Calculated properties

* Pm-3m SrTiO3(110) on I4/mmm Bi2O2Se(103): r2SCAN+rVV10 work of separation 1.18 J/m², shortest distance across 1.87 Å, interface dipole -0.0509 eV